Simulation summary

Within r2SCAN, LiHg2TlTe4 (Ama2) (remark: doubtful: it includes the strain energy of another functional's geometry) is found to have an energy relative to the I-42m order of 2.060 meV/atom.
Within rMS-RPBEl, HfTiTl4Al6 (Amm2) (remark: doubtful: it includes the strain energy of another functional's geometry) is found to have an energy relative to the I-42m order of -0.728 meV/atom.